## monoclinic C13H11CuNO4 (Cc, No. 9)
r2SCAN+rVV10 results
C 2p orbital occupancy per atom: 2.7
band center ε_2p − E_VBM of occupied C states: -5.52 eV
O 2p orbital occupancy per atom: 4.8
band center ε_2p − E_VBM of occupied O states: -4.31 eV

## Hf2Pd2InSb (I-42d)
r2SCAN results
In 5p orbital occupancy per atom: 2.6
band center ε_5p − E_VBM of occupied In states: -2.17 eV
Sb 5s orbital occupancy per atom: 1.5
band center ε_5s − E_VBM of occupied Sb states: -10.26 eV
Sb 5p orbital occupancy per atom: 3.6
band center ε_5p − E_VBM of occupied Sb states: -3.64 eV